Simulation summary

O11 P4 Pd2 S1 (space group P2, no. 3) / WC (remark: doubtful: it includes the strain energy of another functional's geometry) / energy of mixing from PdP2O6 and PdP2S6 in the Pmna structure: 47.13 meV/atom